Computed values

compound & symmetry & case & experiment & theory & remark & mean electron mass [electron masses] \\
\hline
ordered Cs0.5Rb0.5BrF6 & R-3m & - & - & vdW-DF & doubtful: the result may owe much to the strain of another method's geometry & 4.12 \\
Ba3La3AsP2Se3 & Cm & - & - & r2SCAN & doubtful & 0.38 \\
K2BiSbS2Se2 & Cm & - & - & r2SCAN & - & 0.24 \\
BaCuBiSe3 & P2_1/m & - & - & N12 & - & 0.28 \\
SiC & P42/mnm & - & SiC (α, wurtzite, P63mc): electron mass = 0.6 m_e & N12 & - & 0.37 \\
GaAlBAs3 & Cm & - & - & r2SCAN & doubtful & 0.27 \\
HfS2 & R-3m & two-dimensional structure, layer number N = 1 & - & mTASK & - & 0.45 \\
Al5GaN2P3As & Cm & - & - & r2SCAN & - & 0.17 \\